First-principles data

Calculations on Ge6Sb (R-3m) with r2SCAN meta-GGA yield an atomic volume of 25 A^3/atom.